Simulation summary

gaseous AgF2⁺, triplet, cation of: silver difluoride | ωB97X-D3(BJ) (remark: a ground state's spin is unsure) | ZPE correction 0.045 eV
interstitial C at the coincidence interface of NiAl(110) with bcc Ta(110), one solute atom per 0.70 nm², matched at 2:3 surface cells, rotated by 0°, Ta strained by 0.1% and 0.1% | r²SCAN (remark: this method missed its lab check; an idealized interface, with no sites tried inside the Ta; the conductor would break within itself first) | Rice-Wang strengthening energy per solute atom (positive = strengthening, negative = embrittling), solute remaining on the NiAl surface 1.54 eV | areal change in work of separation caused by the solute (negative if embrittling), solute on the NiAl fracture surface 0.35 J m⁻²
an adlayer of atomic Cl on Ni-terminated δ-Ni2Si(100) (axes b < a < c), 1.05 nm² cell | rev-vdW-DF2 (remark: not checked against measurements; the surface itself rearranges; at best metastable in rev-vdW-DF2) | mean reaction energy per adsorbate for forming the adlayer from Cl2(g), at 11.5 nm⁻² -1.33 eV | mean reaction energy per adsorbate for forming the adlayer from Cl2(g), at 12.4 nm⁻² -1.15 eV
V_O with 2 N substituting for 2 adjacent O, near the amorphous Al2O3/amorphous InGaZnO4 interface, 6.4 Å into the amorphous InGaZnO4 from interface 1 | HISS (remark: one site in one model; a metastable level in HSE06; the glass itself may hold the carrier; includes a wider rearrangement of the stack; an unsure charge correction; the same calculation in HSE06 missed its lab check) | +3/+2 trap level above the valence band edge of amorphous InGaZnO4 2.77 eV
gas-phase ion-pair formation e⁻ + nPrSH → CH3CH2CHSH⁺ + H⁻ + e⁻, parent molecule: 1-propanethiol | CCSD(T)//ωB97X-D3(BJ) (remark: not checked against measurements) | thermodynamic threshold (T = 0 K) 10.03 eV
Σ77 (645)[11-2] symmetric tilt grain boundary in CsCl-type RuAl | PBEsol (remark: not checked against measurements) | grain boundary energy per unit area 1.509 J m⁻²
the 180° domain wall on (10-10) in wurtzite Al0.750In0.250N, the zigzag inversion boundary IDB*, one random arrangement of 216 sites | LDA on r²SCAN+rVV10 geometries (remark: not checked against measurements) | domain-wall energy 248 mJ/m² | average domain wall migration barrier per unit area for a one-step advance of a flat wall 540 mJ/m²
C40 niobium disilicide (P6222, no. 180), r2SCAN structure | HSE06 + Boltzmann transport with a constant mean free path (remark: not checked against measurements) | three-axis-averaged transverse orbital Δρ/ρ(0) at Bℓ = 100 T nm (ℓ the mean free path) 0.57 % | three-axis-averaged transverse orbital Δρ/ρ(0) at Bℓ = 1000 T nm (ℓ the mean free path) 26 % | three-axis-averaged longitudinal orbital magnetoresistance at Bλ = 100 T·nm 0.43 % | three-axis-averaged longitudinal orbital magnetoresistance at Bλ = 1000 T·nm 18 %